Within DFT-PBEsol, the Si3CSn2 (100) surface (space group Imm2, #44) (11.2 Å film) (remark: doubtful) is found to have a density of states within about 0.2 eV of the Fermi level of 0.102 states/eV per atom.

Within DFT-PBE, rock-salt NaCl (space group Fm-3m) is found to have a calculated smallest direct gap of 5.014 eV. As measured, it has a band gap of 8.97 eV.

Within DFT-PBEsol, a (110) slab of Nb (about 12 Å thick) is found to have a work function of 4.60 eV.

Within DFT (LDA), the β-AlNi (110) surface (8.0 Å film) is found to have a surface energy of 1.87 J/m².